Simulation summary

Calculations on the Y₆Al₂N(111) surface (space group Fm3̄m, no. 225) (21.9-Å-thick slab) with r²SCAN+SOC (remark: doubtful: it includes the strain energy of another functional's geometry) yield a specific surface energy of 1.1 J m⁻².
With hybrid DFT (HSE06), we obtain for the Mg₆S₅Se(010) surface (space group C2/m, no. 12) (11.1-Å-thick slab) a specific surface energy of 1.0 J m⁻².
Calculations on the TaNb₂Mo₅(100) surface (space group I4/mmm, no. 139) (4.5-Å-thick slab) with r²SCAN+SOC yield a specific surface energy of 2.9 J m⁻².
Calculations on the (010) surface of CrGa2Sb2 (space group Ibam) (5.8 Å film) with PET-OMat-S (machine-learned potential) yield a specific surface energy of 0.2 J m⁻².
With r²SCAN+rVV10, we obtain for the MgYNiCu(110) surface (space group F4̄3m, no. 216) (11.4-Å-thick slab) a specific surface energy of 1.3 J m⁻².
With DFT (r2SCAN), we obtain for the Ga₅PAs₃Sb(010) surface (space group Imm2, no. 44) (8.1-Å-thick slab) a specific surface energy of 0.7 J m⁻².
Calculations on the Cs₂ZnSi(010) surface (space group Cmcm, no. 63) (7.8-Å-thick slab) with PET-MAD-S 1.6 (machine-learned potential) yield a specific surface energy of 0.3 J m⁻².
Calculations on the Sc₂FePt(110) surface (space group P4/mmm, no. 123) (6.7-Å-thick slab) with r²SCAN+rVV10 yield a specific surface energy of 1.7 J m⁻².
With DFT (r2SCAN), we obtain for the (100) surface of Sr2MgIn2 (space group P4/mbm) (7.9 Å film) a specific surface energy of 0.6 J m⁻².
With HSE03, we obtain for the (001) surface of TaSn (space group P213) (8.1 Å film) (remark: doubtful: it includes the strain energy of another functional's geometry) a specific surface energy of 1.5 J m⁻².
Calculations on the Hf₅RhSb₂(101) surface (space group I4/mcm, no. 140) (4.9-Å-thick slab) with DFT (r2SCAN) yield a specific surface energy of 1.4 J m⁻².
With DFT-PBEsol, we obtain for the NbWSi₂C₄(112̄0) surface (space group P3m1, no. 156) (4.7-Å-thick slab) a specific surface energy of 2.2 J m⁻².
Calculations on the Y₂Ti₂O₅S₂(101) surface (space group I4/mmm, no. 139) (11.1-Å-thick slab) with hybrid DFT (HSE06) yield a specific surface energy of 1.0 J m⁻².
With DFT (r2SCAN), we obtain for the (010) surface of CsAu2P (space group Cmcm) (14.4 Å film) a specific surface energy of 0.2 J m⁻².
With DFT-PBEsol, we obtain for the (010) surface of HfZrN2 (space group Pmmn) (6.8 Å film) a specific surface energy of 1.7 J m⁻².
With hybrid DFT (HSE06), we obtain for the Ti₄IrAu(101) surface (space group P4/mmm, no. 123) (11.6-Å-thick slab) (remark: doubtful: it includes the strain energy of another functional's geometry) a specific surface energy of 2.4 J m⁻².
With DFT (LDA), we obtain for the Y₅PtZn₄(110) surface (space group P4/mmm, no. 123) (7.5-Å-thick slab) (remark: doubtful: it includes the strain energy of another functional's geometry) a specific surface energy of 1.4 J m⁻².
With MACE-MPA-0 (machine-learned potential), we obtain for the Au₂AgZn₄(0001) surface (space group R3̄m, no. 166) (20.7-Å-thick slab) a specific surface energy of 0.7 J m⁻².
Calculations on the C54 RuAl₂(001) surface (6.6-Å-thick slab) with DFT (LDA) (remark: doubtful: it includes the strain energy of another functional's geometry) yield a specific surface energy of 2.3 J m⁻².
With PET-MAD-S 1.6 (machine-learned potential), we obtain for the Heusler ScPt₂In(110) surface (11.5-Å-thick slab) a specific surface energy of 1.1 J m⁻².
Calculations on the BaLaTe₂(101̄0) surface (space group R3̄m, no. 166) (8.0-Å-thick slab) with DFT (r2SCAN) yield a specific surface energy of 0.8 J m⁻².
With r²SCAN+SOC, we obtain for the NbAu₂(001) surface (space group Cmcm, no. 63) (7.2-Å-thick slab) (remark: doubtful: it includes the strain energy of another functional's geometry) a specific surface energy of 1.2 J m⁻².
With PET-OMat-S (machine-learned potential), we obtain for the WMo₂Ru₃(112̄0) surface (space group P6̄m2, no. 187) (4.1-Å-thick slab) a specific surface energy of 2.5 J m⁻².
With DFT-PBEsol, we obtain for the (100) surface of Pt5Zn2Al (space group Pbam) (8.1 Å film) a specific surface energy of 2.1 J m⁻².
Calculations on the BeZnS₂(010) surface (space group Pmn2₁, no. 31) (21.7-Å-thick slab) with hybrid DFT (HSE06) yield a specific surface energy of 0.5 J m⁻².
Calculations on the Sc₂CoSi₂(100) surface (space group P4/mbm, no. 127) (6.1-Å-thick slab) with DFT-PBEsol yield a specific surface energy of 1.9 J m⁻².
Calculations on the V₅Cr₄Ni(110) surface (space group P4/mmm, no. 123) (4.1-Å-thick slab) with DFT-PBEsol yield a specific surface energy of 3.0 J m⁻².
With hybrid DFT (HSE06), we obtain for the CaAg₂In(110) surface (space group Fm3̄m, no. 225) (4.9-Å-thick slab) (remark: doubtful: it includes the strain energy of another functional's geometry) a specific surface energy of 0.6 J m⁻².
With HSE12, we obtain for the Cu₂CdIn₂Se₅(010) surface (space group Cm, no. 8) (4.1-Å-thick slab) (remark: doubtful: it includes the strain energy of another functional's geometry) a specific surface energy of 0.3 J m⁻².
Calculations on the TaPtAl(110) surface (space group F4̄3m, no. 216) (6.4-Å-thick slab) with PET-OMat-S (machine-learned potential) yield a specific surface energy of 2.2 J m⁻².
Calculations on the Hf₂Si(100) surface (space group I4/mcm, no. 140) (13.0-Å-thick slab) with DFT (r2SCAN) yield a specific surface energy of 2.8 J m⁻².
With r²SCAN+rVV10, we obtain for the Rb₂KCoH₆(110) surface (space group Fm3̄m, no. 225) (11.7-Å-thick slab) (remark: doubtful: it includes the strain energy of another functional's geometry) a specific surface energy of 0.5 J m⁻².